| crystal | space group | system | theory | remark | result | lab value |
|---|---|---|---|---|---|---|
| triclinic NbCa₂N₃ | P1̄ | - | r2SCAN | - | density ρ 4.50 g/cm³; energy relative to the most stable decomposition products 26 meV per atom; E_coh per atom 5.54 eV/atom | - |
| CaCN2 | R-3m | - | PBEsol, Reuss's bound at 300 K | - | bulk modulus in the Reuss approximation at room temperature calculated with the PBEsol functional 65.8 GPa | - |
| rhombohedral Y₅C₃H₄ | R3̄m | - | r2SCAN | the magnetic order is undecided | largest atomic magnetic moment 0.29 μ_B; magnetisation μ0M 0.05 T; absolute DOS spin polarization at EF 37 %; energy of the lowest non-ferromagnetic order relative to the ferromagnetic state 0.0 meV per magnetic atom | - |
| BaRh2Sb2 | I4/mmm | - | r2SCAN+rVV10 | - | density ρ 7.95 g/cm³; E_coh per atom 4.66 eV/atom; density of states at the Fermi level 0.68 per eV per atom | - |
| 3R beta-diindium triselenide | - | - | HSE06 | - | calculated band gap 0.82 eV | band gap 1.31 eV (β) |
| Na2ZrSe3 | C2/m | - | r2SCAN+rVV10 | - | E_form -1.54 eV/atom | - |
| hexagonal Re₂Li | P6₃/mmc | - | phonons alone in PBEsol, at 300 K | - | electron MFP at room temperature 5.8 nm | - |
| rhombohedral Sn₃Sc₃Lu | R3c | - | r2SCAN | - | current spin polarisation (positive for majority spin) 0.0 %; minimum plasma frequency over all directions 0.72 eV; largest plasma energy ħω_p along any direction 0.72 eV; bulk resistivity times mean free path, ρ0λ 229.8 10⁻¹⁶ Ω m²; ρ0λ along the optimal transport axis 229.3 10⁻¹⁶ Ω m²; resistivity times electron mean free path along the axis where the product is largest 230.7 10⁻¹⁶ Ω m² | - |
| tetragonal AlGaK₂Si₂ | P4̄m2 | - | r2SCAN+rVV10 | - | E_form -0.12 eV/atom | - |
| hexagonal ZrSc | P6̄m2 | - | r2SCAN | - | magnetic moment per atom 0.14 μB/atom | - |
| hexagonal Al₃Sc₃Ge₂Si | P6̄2m | - | PBEsol | - | E_form -0.61 eV/atom | - |
| orthorhombic Au₂HgI₄ | C222 | - | r2SCAN+rVV10 | - | electron density-of-states effective mass 0.36 m₀; lightest principal electron mass 0.33 m₀; maximum directional electron effective mass 0.41 m₀; vertical energy gap from the conduction band edge to the next band up 1.90 eV; hole density-of-states effective mass 0.74 m₀; smallest principal effective mass of holes 0.25 m₀ | - |
| cubic AlMoOs₂ | Fm3̄m | - | r2SCAN | - | E_form -0.19 eV/atom | - |
| TlAgO2 | R-3m | - | r2SCAN+rVV10 | - | Q_LSP (−ε′/ε″) at 633 nm 0.00; R(633 nm) 21 %; reflectance difference between polarizations at 633 nm 5 points | - |
| cubic lithium magnesium nitride (LiMgN) | F4̄3m | - | r2SCAN | - | effective hole mass mh* along the direction of largest mass 1.50 m₀; energy separation to the next band at the valence band maximum 0.00 eV; smallest vertical energy difference between the electron band and the next band near the CB edge 5.00 eV; smallest separation ΔE_min to the next band for near-edge hole states 0.00 eV | - |
| Rb6(TeO3)TeF2 | P3m1 | - | r2SCAN with independent particles and HSE06's gap, at long wavelengths | - | IPA birefringence Δn(0) in the static limit 0.058; static refractive index in the independent-particle approximation 1.78 | - |
| BaNiSn2Sb | I4mm | - | r2SCAN | - | room-temperature resistivity 19.4 uOhm cm | - |
| Pb2GaNbO6 | Amm2 | no spin | r2SCAN | - | E_form -2.05 eV/atom | - |
| LiCdF3 | R3c | - | r2SCAN, with polar phonons by Feynman's polaron | - | Fröhlich polaron mass for electrons 1.090 m₀ | - |
| rhombohedral Pb₃In | R3̄m | - | linear response in PBEsol | - | dimensionless e-ph coupling constant 1.14 | - |
| trigonal TaTeSe | P3m1 | - | r2SCAN+rVV10, from the Fermi surface | - | mean free-carrier plasma frequency ωpl 4.12 eV | - |
| T2-MgAl2C2 | P-3m1 | - | HSE06 | - | calculated band gap 2.49 eV | - |
| Li3Cu2SbO6 | Fddd | - | r2SCAN | - | calculated min. direct gap 1.14 eV | - |
| hexagonal sodium iodide (NaI) | P6₃/mmc | - | DD-RSH-CAM with spin-orbit coupling | - | calculated band gap 6.17 eV | NaI (phase not stated): band gap 5.9 eV (Tl-activated, approximate) |
| K4ZnP2 | R-3m | - | r2SCAN+rVV10 | - | calculated Kane parameter Ep for the transition across the lowest direct bandgap 0.00 eV; calculated optical absorption edge minus bandgap 0.80 eV | - |
| trigonal K₂HfAs₂O₈ | P3̄ | - | Boltzmann equation in r2SCAN | - | fractional contribution of intermode tunnelling to κph at room temperature from the phonon Boltzmann equation in r2SCAN 14 %; average lattice thermal conductivity at room temperature (r2SCAN) 1.87 W/(m·K); ratio of largest to smallest principal lattice thermal conductivity at room temperature from the phonon Boltzmann equation at the r²SCAN level 1.51; smallest eigenvalue of the κL tensor at room temperature (r2SCAN-BTE) 1.39 W/(m·K); ⟨Γ/ω⟩ (phonon BTE, r2SCAN, 300 K) 4.8 % | - |
| monoclinic SnCrRbS₄ | Pm | - | r2SCAN+rVV10 | - | atomic volume 25.3 A^3/atom | - |
| tetragonal La₂N | I4₁/amd | - | isotropic Eliashberg theory in PBEsol | - | superconducting transition temperature from isotropic Eliashberg theory 4.8 K | - |
| Ca2Sn2S3I2 | P-3m1 | - | r2SCAN | - | effective hole mass mh* along the direction of largest mass 0.74 m₀; energy separation to the next band at the valence band maximum 0.98 eV; smallest splitting between the lowest and next conduction bands near the conduction band minimum 1.07 eV; smallest separation ΔE_min to the next band for near-edge hole states 0.87 eV; r²SCAN mean in-plane hole mass 0.48 m₀ | - |
| tetragonal Zn₂PuLa | P4/mmm | - | r2SCAN | - | magnetic moment per atom 0.00 μB/atom | - |
| tetragonal B₂SO₆ | I4̄2d | - | r2SCAN | - | εs 7.5 | - |
| SnTe | P63/mmc | - | r2SCAN+rVV10 | - | calculated band gap 0.00 eV | SnTe (rock-salt, Fm-3m): band gap 0.3 eV (0 K, direct) |